CaMn3Pd2 (No. 191) was studied in r²SCAN, where its energy of formation equals -0.35 eV/atom.
Within GGA-PBEsol, Y2MgCo5Ni4 (R3m) is found to have an energy of formation of -0.22 eV/atom.
Ca3O5Ti (No. 12) (spin-paired calculation) was studied in r²SCAN, where its energy of formation equals -3.11 eV/atom.
Within r²SCAN, GaO2Si (No. 1) is found to have an energy of formation of -2.21 eV/atom.
Within GGA-PBEsol, AlB2Fe2 MAB phase is found to have an energy of formation of -0.44 eV/atom.
Cu2Ni3W (No. 164) was studied in r²SCAN, where its energy of formation equals 0.15 eV/atom.
Ag4MnO3S (No. 1) was studied in r2SCAN+rVV10, where its energy of formation equals -0.88 eV/atom.
O6RaSnW (No. 11) was studied in r²SCAN, where its energy of formation equals -2.36 eV/atom.
YInHfTe5 (P21/c) was studied in r2SCAN+rVV10, where its energy of formation equals -0.97 eV/atom.
SeO (C2) was studied in r2SCAN+rVV10, where its energy of formation equals -0.40 eV/atom.
Measurements on YN (fcc, Fm-3m) find a formation enthalpy of -71.5 kcal/mol (298 K). B1 yttrium mononitride (spin-paired calculation) was studied in r²SCAN, where its energy of formation equals -1.96 eV/atom.
Within r²SCAN, Fe2Nb4O13 (No. 65) is found to have an energy of formation of -2.50 eV/atom.
Within r²SCAN, Ge6In9Ti5 (No. 4) is found to have an energy of formation of -0.29 eV/atom.
CaMg4Te5 (No. 82) was studied in r2SCAN+rVV10, where its energy of formation equals -1.13 eV/atom.
O8Rh3W (No. 3) was studied in GGA-PBEsol, where its energy of formation equals -1.25 eV/atom.
Hf3Mg (No. 129) (spin-paired calculation) was studied in r²SCAN, where its energy of formation equals 0.05 eV/atom.